Simulation summary

C3PbSi (No. 166) | r²SCAN+rVV10 | formation energy per atom: 0.99 eV atom⁻¹